Simulation summary

formula & symmetry & case & theory & result \\
\hline
intermetallic Cu15CdGa4(115) surface & P4/mmm & - & PBEsol & workfunction 4.82 eV \\
cesium scandium telluride (CsSc3Te4) & P6_3/mmc & - & r2SCAN & bulk modulus B_0 44 GPa \\
Y3InN2 & P63/mmc & (10-10) surface & r2SCAN & workfunction 2.90 eV \\
Cd4S3Te & I-42m & neutral cadmium vacancy, at the Cd-rich extreme & r²SCAN+rVV10 & formation enthalpy 3.48 eV \\